First-principles data

clean (100) surface of TiN, WOCl4 adsorbed, in-plane cell area 1.16 nm², pressure of the gas 10 Pa
functional: transition-state theory on optB88-vdW//r²SCAN+rVV10
remark: not checked against measurements
log10 θ_mol,eq (fractional, non-reactive) at 250 °C: 0.0

otherwise H-covered Ge(001)-2×1, reaction Br* + H* → HBr(g) (recombinative desorption) at the two atoms of one dimer (Ge-Br and Ge-H), 2.56 nm² cell
functional: rev-vdW-DF2//r²SCAN+rVV10
remark: not checked against measurements
energy change of reaction, final state = separated products: 1.89 eV
energy of reaction to the adsorbed products (desorption not included): 1.57 eV
desorption energy E_des (gaseous product): 0.33 eV